[DFT (PBEsol)] Ac1 La1 S2 Se2 Tl2 [P2/m, monoclinic], sheared by +2.25% between the [010] and [100] axes (remark: without LO-TO splitting): highest optical phonon frequency at Γ = 223 1/cm
[GAM] Ca3AsBrCl2 [P4/mmm], on the lattice of Ca3SbBrCl2 (remark: without LO-TO splitting): highest optical phonon frequency at Γ = 174 1/cm
[HSE06 hybrid DFT] Al3 Ga1 P3 Sb1 [Cm, monoclinic], -3% [010] uniaxial strain, lateral dimensions fixed (remark: without LO-TO splitting): highest optical phonon frequency at Γ = 441 1/cm
[DFT (PBEsol)] In2Al2N3As [Pmm2] (remark: without LO-TO splitting): highest optical phonon frequency at Γ = 615 1/cm
[rigid-ion Morse (force field)] MgZrO3 (magnesium zirconium trioxide) [R3c, rhombohedral] (remark: without LO-TO splitting): highest optical phonon frequency at Γ = 869 1/cm
[PET-OMat-S (machine-learned potential)] Mn5 Sn1 [Cmmm, orthorhombic], lattice fixed to that of Mn5Ge (remark: without LO-TO splitting): highest optical phonon frequency at Γ = 336 1/cm
[PET-MAD-S 1.6 (machine-learned potential)] Al4 Hf1 Ti1 [F-43m, cubic] (remark: without LO-TO splitting): highest optical phonon frequency at Γ = 531 1/cm
[WC] In1 S2 Y1 [R-3m, rhombohedral] (remark: without LO-TO splitting): highest optical phonon frequency at Γ = 265 1/cm
[r2SCAN+D3(BJ)] Br2 Cs2 I4 Na1 Rh1 [C2/m, monoclinic] (remark: without LO-TO splitting): highest optical phonon frequency at Γ = 236 1/cm
[r2SCAN meta-GGA] Pt2B [P63/mmc] (remark: without LO-TO splitting): highest optical phonon frequency at Γ = 515 1/cm
[HSE06 hybrid DFT] VSe (vanadium(II) selenide) [P63/mmc, hexagonal] (remark: not the ground state; without LO-TO splitting): highest optical phonon frequency at Γ = 263 1/cm
[SevenNet-l3i5 (machine-learned potential)] Co2CdGe2 [P-3m1] (remark: without LO-TO splitting): highest optical phonon frequency at Γ = 344 1/cm